Computed values

* HfCo4Ag (F-43m): r2SCAN meta-GGA mean Bader basin volume (Hf) 13.1 Å³, mean Bader basin volume (Co) 12.5 Å³, mean Bader basin volume (Ag) 16.6 Å³
* hcp rhenium: r2SCAN meta-GGA permittivity at 633 nm (ε1) 3.0, permittivity at 633 nm (ε2) 23
* Y2ScZn (Imm2): r2SCAN meta-GGA nearest neighbours (Sc–Zn) 2.81 Å, nearest neighbours (Y–Zn) 3.10 Å
* FrReF6 (R-3m): r2SCAN meta-GGA mean Bader charge (Fr) 0.98 e, mean Bader charge (Re) 2.93 e, mean Bader charge (F) -0.65 e
* C2H2N10Rb2 (P2_1/c): r2SCAN + spin-orbit coupling valence spin splitting 0.00 meV, valence spin splitting coefficient α 0.00 eV Å, conduction spin splitting 0.00 meV, conduction spin splitting coefficient α 0.00 eV Å
* Y2TiInN (P4/mmm): r2SCAN meta-GGA field gradient Vzz (In) -5.11 ×10²¹ V/m², field gradient's asymmetry (In) 0.00, quadrupole coupling size (In) 95.4 MHz, highest NQR line (In) 15.9 MHz, field gradient Vzz (N) -2.37 ×10²¹ V/m², field gradient's asymmetry (N) 0.00
* Ni6ZnAl3 (P2_1/m): r2SCAN meta-GGA computed band gap 0.00 eV
* Sr2CoScO5 (P2_1): r2SCAN+U bulk modulus 79 GPa
* GdRhSi (Pnma): r2SCAN meta-GGA states at the Fermi level 0.46 per eV per atom
* Cd2SnCl8 (I-42m): HSE06 hybrid DFT computed least direct gap 4.43 eV, computed band gap with spin-orbit coupling 4.39 eV, computed least direct gap with spin-orbit coupling 4.39 eV
* La4YCu5 (P4/mmm): r2SCAN meta-GGA interband ε2 (0.5 eV) 37, interband ε2 (0.75 eV) 29, interband ε2 (1 eV) 23, interband ε2 (1.25 eV) 19, interband ε2 (1.5 eV) 15, interband ε2 (2 eV) 12
* Sr2PdCu3Sn4 (P-4m2): r2SCAN meta-GGA interband ε2 (0.5 eV) 60, interband ε2 (0.75 eV) 42, interband ε2 (1 eV) 22, interband ε2 (1.25 eV) 30, interband ε2 (1.5 eV) 18, interband ε2 (2 eV) 8.9